* organosilicate glass (SiCOH) with one methyl group to three Si (modelled as Si30C10O55H30), reaction Si-O + H2 → Si-H + H-O of one molecule with one Si-O bond, at one 1.63 Å bond picked for a low transition state, with the attacked Si bonded to 4 O, and the leaving O to 2 Si at an angle of 126° to the bond, with the molecule beside it, before it reacts: r2SCAN+rVV10 (remark: the glass is a bond-switching model) r(Si_attacked–O_leaving) 1.63 Å, Si–H distance (attacked atom to the molecule's attacking atom) 5.15 Å, distance between the attacking H of the molecule and the transferred H 0.75 Å, distance between the leaving O and the transferred H 4.52 Å
* monoclinic HfO2 in P21/c, La on Hf's site next to a vacancy of O, on the O site with 3 Hf neighbours at a mean 2.08 Å, net spin 0 μB at charge +1 and 1 μB at charge 0: HISS (remark: the host also self-traps holes; such values missed their lab check) E_em for hole capture at q = 0 (vertical, if radiative) 3.26 eV, vertical photoionization energy for hole emission from charge state +1 5.94 eV
* reaction MoO(PhEt)* → MoO* + PhEt* on Mo(321), PhEt: ethylbenzene: harmonic transition-state theory on RPBE//rev-vdW-DF2 lg(k_fwd/s⁻¹) at 200 °C 6.6, lg(k_fwd/s⁻¹) at 300 °C 7.7, lg(k_fwd/s⁻¹) at 400 °C 8.4, 300 °C reverse rate constant per site at unit coverages, log10(k/s⁻¹) 6.3
* second transition state in the aqueous cleavage of the Si-O bond of Si(OSiH3)2(OH)-OSiH3 (a cluster model of SiO2) by HF with acetic acid, 3 further explicit waters, etchant at 1 mol/L, its parts already together, associative path; at this point: H transfer: B3LYP-D4/C-PCM interatomic distance r(Si-O) for the bond to the departing group 1.873 Å, imag. freq. (abs. value) 350 cm⁻¹